Simulation summary

With r2SCAN+rVV10, we obtain for a freestanding (100)-oriented tetragonal Hf₀.₅Zr₀.₅O₂ (P42/nmc) thin film with a thickness of 3 cation layers (hkl relative to a 3.6 Å × 3.6 Å × 5.2 Å cell, alternating Hf and Zr cation planes, unpassivated) (remark: not checked against measurements; the film left that phase as it relaxed, and what it became depends on the search) an average M–O_2c bond length at the lower-vacuum-level surface of 2.00 Å, an average Bader charge of 2-fold cation-coordinated oxygen at the lower-vacuum-level surface of -1.24 e, an average M–O_3c bond length at the lower-vacuum-level surface of 2.12 Å and an average Bader charge of 3-fold cation-coordinated oxygen at the lower-vacuum-level surface of -1.33 e.